First-principles data

At the r²SCAN+rVV10 level, a short-circuited Al(111)/wurtzite Al0.67Sc0.33N(0001)/Al(111) capacitor (8 cation planes thick, ordered alloy with zigzag chains of the rarer cation, fcc Al strained to fit the film, abrupt single-domain model, with 1/3 N added for each outermost cation at its top interface, polarized away from the top interface) (remark: not checked against measurements; an electrode reconstructed) shows an out-of-plane polarization at the film center normalized to the bulk value of 102 %.
At the B3LYP-D4/C-PCM level, Si nitride Si-N scission by H3PO4 (Si(OH)3-NH2 cluster, aqueous phase) (1 further explicit water, etchant at 1 mol/L, associative path) (remark: this method missed its lab check; ωB97M-V's Si-N barriers are far below those from measured etch rates) shows a ΔG at 25 °C from the lower to the upper of the two points defining the ωB97M-V barrier of 16.6 kJ mol⁻¹.
At the rev-vdW-DF2 level, 4L MoS2 (AbA/BcB/CbC/BaB) (sites lettered from the bottom, anions in capitals) (remark: not checked against measurements) shows a cell parameter a (kept at the isolated-layer value) of 3.163 Å, an areal binding energy per interlayer interface of 22.69 meV/Å², a ΔV (top vacuum − bottom vacuum) of -126.1 mV and an out-of-plane polarization P_2D (positive upward) of -1.117 pC/m.
According to ωB97M-V/SMD//B3LYP-D4, the aqueous cleavage of the Si-C bond of Si(CH2SiH3)(OH)2-CH2SiH3 (a cluster model of SiC or SiCO) by water (helped by H2PO4⁻) (3 further explicit waters, etchant at 1 mol/L, dissociative path) (remark: this method missed its lab check) has an electronic energy change on forming the reactant complex from the isolated reactants of -48.4 kJ mol⁻¹, an electronic energy of the first transition state relative to the separated reactants (Si-C breaks and 2 H transfers) of 102.3 kJ/mol, an electronic energy of the intermediate relative to the separated reactants (with the bond broken and nothing in its place) of 62.6 kJ/mol and an electronic energy of the post-reaction complex with respect to the separated reactants of -124.7 kJ mol⁻¹.
At the r²SCAN level, the Σ15 (5-12)[11-2] symmetric tilt grain boundary in diamond-cubic Ge (remark: may depend on the cell's size) shows a shortest Ge–Ge interatomic distance of 2.37 Å.
According to r²SCAN, a vacancy of Hf in monoclinic HfO2 in P21/c (net spin 1 μB at charge +1 and 0 μB at charge 0) (remark: the same atoms are lower as another defect; from an extrapolated curve; such values missed their lab check) has a reorganization energy in charge state +1, from the optimized geometry of charge state 0 of 0.72 eV and a Huang–Rhys factor in charge state +1, starting from the geometry of charge state 0 of 22.
At the B2GP-PLYP-D3(BJ)//ωB97X-D3(BJ) level, dissociative electron capture by HSCH2CH2SH in the gas phase giving CH2CH2SH + SH⁻ (parent molecule: 1,2-ethanedithiol) (remark: not checked against measurements) shows a minimum energy thermochemically required for the reaction at 0 K of 0.85 eV.
According to rev-vdW-DF2, an ordered monolayer of the phosphonic acid C6H7O3P (R-PO(OH)2 → RPO3* + H2, R = phenyl) on clean Ru(0001) (remark: not checked against measurements; a small difference, which magnifies errors) has a reaction energy ΔEr per molecule inserted into the monolayer (from 3.17 to 3.97 molecules/nm², negative if downhill) of -3.1 eV and a reaction energy ΔEr per molecule inserted into the monolayer (from 3.97 to 4.54 molecules/nm², negative if downhill) of -1.9 eV.